compound, space group, system, method, remark, lattice thermal conductivity at 300 K (with only the defect's mass change) [W/(m K)]
3C-SiC, F-43m, "Bi_Si center, 1E20 defects/cc, defect charge +1, free-carrier scattering off", HSE06 (partly with r2SCAN force constants) + T-matrix and Boltzmann transport, "the same calculation in r2SCAN missed its lab check on dopants that give free carriers; from a small supercell, whose images affect the defect strongly", 174